According to PBEsol ΔSCF on r²SCAN+rVV10 geometries, an F atom (in F3S; bonded to S; one of 3 alike) of reacted SF4 (split into F3S (on Ir) and F (on Ir)) on adsorbate-free Ir (111) facet (coverage 0.98 per nm²) (remark: not checked against measurements; other products may be lower) has a F 1s binding energy plus the adsorbate-free surface's work function, minus the mean 1s binding energy of the inequivalent F atoms bonded to S in gaseous SF4 of -4.06 eV.

According to HSE06, the complex formed by a substitutional carbon dopant and a substitutional gold dopant in diamond cubic silicon [Fd-3m, cubic] (charge -1, spin 1, about C3v symmetry, nucleus: Si with 3 Si at 2.35 Å and 1 Au at 2.47 Å, 2.47 Å from the atom with the most spin, mean of 3 alike) has a local spin population from Voronoi analysis of 0.263 electrons, a s-projected spin magnetization within the atom's PAW sphere of 0.022 electrons, a spin-up minus spin-down p occupation in the atom's PAW sphere of 0.091 electrons and a d-orbital spin population in the atom's PAW sphere of 0.003 electrons.

According to optB88-vdW//r²SCAN+rVV10, the reaction [CH3O3S]* + Ru(tmm)(CO)3 → [CH3O3S]Ru(tmm)(CO)2* + CO (Ru(tmm)(CO)3 = tricarbonyl(trimethylenemethane)ruthenium) at a full inhibitor layer of methanesulfonic acid (bound by MeSO3H → CH3SO3* + ½ H2; 5.4 per nm²) on bare (111) face of copper (1.48 nm² cell) (remark: not checked against measurements; the reference layer relaxed to a lower form) has an E(adsorbed products) − E(separated reactants) of 0.72 eV and a ΔEr for non-interacting reactants going to non-interacting products of 0.96 eV.

According to transition-state theory on HSE06-D3(BJ)//r²SCAN+rVV10, the reaction O-H* + AlMe2(OiPr) → O-AlMe(OiPr)* + CH4 (AlMe2(OiPr) = isopropoxodimethylaluminium) at a full inhibitor layer of (dimethylamino)trimethylsilane (bound by SiMe3(NMe2) + H* → SiC3H9* + C2H7N; 2.7 per nm²) on amorphous Al2O3 film surface with an areal OH density of 7.2/nm² (1.11 nm² cell, gas at 10 Pa) (remark: not checked against measurements; one patch of a glass that a learned potential made; the slab has a lower form; with estimated vibrations) has a log10 of the site-normalised net rate (s⁻¹) at 150 °C, parallel reactions not considered of -6.8, a log10 of the site-normalised net rate (s⁻¹) at 250 °C, parallel reactions not considered of -6.7 and a log10 of the site-normalised net rate (s⁻¹) at 350 °C, parallel reactions not considered of -6.5.

According to transition-state theory on r²SCAN+rVV10, the reaction Si-H + H2 → Si-H + H2 of one molecule with one Si-H bond in Si44N62H26 model of a-SiN:H with 20% hydrogen content (at one 1.48 Å bond picked as typical, with the attacked Si bonded to 1 H and 3 N, and the leaving H to 1 Si) (remark: not checked against measurements; the glass is a bond-switching model; other bonds change too; may be several orders of magnitude too high; no tunnelling or back reaction) has a lg k at 25 °C (rate constant k in s⁻¹, reactant molecule already beside the bond) of -31.2 and a log10 of the reaction rate per bond in s⁻¹ at 25 °C, in equilibrium with the gas at 1 bar of -36.9.

At the LAK on r²SCAN geometries level, an In atom (neighbours O at 2.08, 2.13, 2.15, 2.18, 2.21 and 2.44 Å; nearest metal Zn at 3.09 Å; 4.77 Å from the defect) at an O vacancy (charge +1; the missing O was bonded to 3 In; nearest metals In at 2.1 Å, In at 2.2 Å, In at 2.6 Å, In at 3.3 Å and Zn at 3.5 Å) in amorphous multicomponent oxide with In, Ga and Zn cations in a mole ratio of 2:1:2 (remark: a learned potential made the glass; this form is never the stable one in HSE06) shows a s-projected atomic spin population (PAW sphere) of 0.002 electrons, an on-site p spin magnetisation within the PAW radius of 0.001 electrons and a d-projected spin population within the atomic PAW sphere of 0.000 electrons.

According to r²SCAN with HSE06 band edges, sulfur-site antimony in zinc-blende ZnS (in the growth that favours it most, with chemical potentials relative to the elements of -0.15 eV for Sb and -1.97 eV for S) (remark: not checked against measurements) has a formation energy at the VBM for charge state +2 of 0.57 eV, a formation energy at the VBM for charge state +1 of 0.84 eV, a formation energy at the VBM for charge state -1 of 3.36 eV and a defect formation energy with EF halfway between the VBM and CBM of 1.68 eV.

According to r²SCAN-D4//ωB97X-D3(BJ), the gas-phase dissociation IrO2F2 → IrOF2 + O (remark: not checked against measurements) has a BDE at 0 K of 3.73 eV.